Calculated properties

K3CrO8 [I-42m], neutral interstitial oxygen, 24-atom simulation cell by r²SCAN -> largest host-atom relaxation distance 0.287 angstrom